First-principles data

Q: What does MACE-MPA-0 (machine-learned potential) give for Pb4Cd2Se5Te (P-3m1)?
A: The VRH shear modulus G is 17.58 GPa, the polycrystalline Young's modulus (Hill) is 46.71 GPa, the C11 is 66.18 GPa, the C12 is 34.93 GPa, the C13 is 34.70 GPa and the C33 is 66.63 GPa.

Task: estimate the PET-OMat-S (machine-learned potential) result for InGa4Al2Sb7 (R3m).
Answer: VRH shear modulus G 26.24 GPa, polycrystalline Young's modulus (Hill) 65.49 GPa, C11 81.76 GPa, C12 25.37 GPa, C13 21.21 GPa and C33 90.85 GPa

Task: estimate the PET-OMat-S (machine-learned potential) result for NaMnSe2 (I-4m2).
Answer: VRH shear modulus G 5.62 GPa, polycrystalline Young's modulus (Hill) 15.95 GPa, C11 51.43 GPa, C12 19.09 GPa, C13 27.27 GPa and C33 43.33 GPa

Q: What does MACE-MPA-0 (machine-learned potential) give for Ag2SbS3 (Imm2)?
A: The VRH shear modulus G is 10.74 GPa, the polycrystalline Young's modulus (Hill) is 29.33 GPa, the Hill-averaged Poisson ratio is 0.365, the longitudinal acoustic velocity (polycrystalline average) is 3.226 km/s, the speed of sound (shear waves, polycrystal) is 1.487 km/s and the Debye temperature (elastic) is 171.2 K.

Q: What does PET-OMat-S+D3(BJ) (machine-learned potential) give for Li2YLuSeS3 (Pm)?
A: The VRH shear modulus G is 34.08 GPa, the polycrystalline Young's modulus (Hill) is 84.61 GPa, the Hill-averaged Poisson ratio is 0.241, the longitudinal acoustic velocity (polycrystalline average) is 4.559 km/s, the speed of sound (shear waves, polycrystal) is 2.662 km/s and the Debye temperature (elastic) is 326.3 K.

Q: What does MACE-MPA-0 (machine-learned potential) give for TaOs2In (Fm-3m)?
A: The VRH shear modulus G is 94.52 GPa, the polycrystalline Young's modulus (Hill) is 253.7 GPa, the C11 is 337.8 GPa, the C12 is 232.6 GPa, the C44 is 139.9 GPa and the Hill-averaged Poisson ratio is 0.342.

Q: What does PET-MAD-S 1.6 (machine-learned potential) give for Pd5SnAs (P4/mmm)?
A: The VRH shear modulus G is 45.11 GPa, the polycrystalline Young's modulus (Hill) is 122.0 GPa, the C11 is 181.4 GPa, the C12 is 125.3 GPa, the C13 is 108.8 GPa and the C33 is 193.0 GPa.

Q: What does MACE-MPA-0 (machine-learned potential) give for MgSc2Ti (P4/mmm) (remark: doubtful: it relaxed to a cell whose proportions differ from the given one's by over 8%)?
A: The VRH shear modulus G is 33.44 GPa, the polycrystalline Young's modulus (Hill) is 83.87 GPa, the C11 is 134.6 GPa, the C12 is 2.47 GPa, the C13 is 44.23 GPa and the C33 is 67.35 GPa.

Q: What does PBEsol give for Ag2HgSiS2Se2 (Fmm2)?
A: The VRH shear modulus G is 16.28 GPa, the polycrystalline Young's modulus (Hill) is 44.88 GPa, the Hill-averaged Poisson ratio is 0.378, the longitudinal acoustic velocity (polycrystalline average) is 3.744 km/s, the speed of sound (shear waves, polycrystal) is 1.658 km/s and the Debye temperature (elastic) is 194.9 K.

Task: estimate the PET-MAD-S 1.6+D3(BJ) (machine-learned potential) result for TiSn3S3Se5 (P3m1).
Answer: VRH shear modulus G 20.74 GPa, polycrystalline Young's modulus (Hill) 52.28 GPa, C11 115.4 GPa, C12 36.07 GPa, C13 12.54 GPa and C33 35.85 GPa

Q: What does MACE-MPA-0 (machine-learned potential) give for CsRbHfCl6 (F-43m)?
A: The VRH shear modulus G is 5.18 GPa, the polycrystalline Young's modulus (Hill) is 13.01 GPa, the ω_max(Γ) of the simulation cell is 309.8 cm^-1, the ΔE_mix vs. R-3 Rb2HfCl6 and R-3 Cs2HfCl6 is 1.702 meV atom⁻¹, the Hill-averaged Poisson ratio is 0.257 and the longitudinal acoustic velocity (polycrystalline average) is 2.160 km/s.

Q: What does PET-OMAD-S+D3(BJ) (machine-learned potential) give for In3AlGa2P5Bi (Cm)?
A: The VRH shear modulus G is 28.27 GPa, the polycrystalline Young's modulus (Hill) is 74.48 GPa, the ω_max(Γ) of the simulation cell is 421.3 cm^-1, the ΔE_mix vs. Cm In3Al3P5Bi and Cm In3Ga3P5Bi is -9.838 meV atom⁻¹, the Hill-averaged Poisson ratio is 0.317 and the longitudinal acoustic velocity (polycrystalline average) is 4.542 km/s.